Simulation summary

| Compound | Case | Theory | Remark | Result |
|---|---|---|---|---|
| amorphous InGaZnO4 of low density (5.24 g/cm³) | O atom (bonded to 2 In and 2 Zn; 3.02 Å from the defect) at an O vacancy (charge +2; the missing O was bonded to 1 Ga and 2 Zn; nearest metals Zn at 2.1 Å, Zn at 3.1 Å, Zn at 3.3 Å, Zn at 3.4 Å and In at 3.4 Å) | DFT (r2SCAN) | such values missed their lab check; a learned potential made the glass; includes a lasting rearrangement of the glass; the sign means little, as η is near 1 | oxygen-17 quadrupolar coupling C_Q -2.43 MHz; asymmetry parameter η of the electric field gradient tensor 0.99 |
| amorphous SiO2 with 4.1×10¹⁴ OH/cm² | reaction O-H* + InCp → O-In* + CpH (InCp = (cyclopentadienyl)indium), 1.45 nm² cell | r2SCAN+rVV10 | one patch of a glass that a learned potential made; the slab has a lower form | interatomic distance across the newly formed In–O bond in the relaxed product 2.13 Å |